Simulation summary

α-cristobalite SiO₂(101) with a single-silanol density of 4.9 nm⁻², band of the bend of OH bonded to Si (mixed with the rock of CH3 bonded to C; the highest in wavenumber of 3 such; one mode per cell) at the reacting site after the step O-H* + Mo(NtBu)2(NMe2)2 → O-Mo(NtBu)2(NMe2)* + HNMe2, slab model with a cell area of 1.6 nm²
functional: rev-vdW-DF2
remark: such values missed their lab check in r2SCAN+rVV10; the product may have lower forms
harmonic frequency: 1024 cm^-1

silicon (001) (clean, 2x1 reconstruction), band of the rock of AsH2 bonded to Ge (one mode per cell) at the reacting site after the step AsH3(g) → AsH2* + H* (at neighbouring atoms of two dimers in one row (bare Ge and bare Ge)), slab model with a cell area of 2.4 nm²
functional: r2SCAN+rVV10
remark: the product may have lower forms
harmonic frequency: 617 cm^-1
vibrational wavenumber in the harmonic approximation with hydrogen exchanged for deuterium: 441 cm^-1

β-Si₃N₄(0001) surface terminated with 6.0 NH₂ and 6.0 NH per nm², band of the twist of CH2 bonded to C and N (3 modes per cell) at the reacting site after the step N-H* + Hf(NEtMe)4 → N-Hf(NEtMe)3* + HNEtMe, slab model with a cell area of 1.5 nm²
functional: r2SCAN+rVV10
remark: such values missed their lab check in r2SCAN+rVV10; the product may have lower forms
intensity-weighted band centre (harmonic): 1317 cm^-1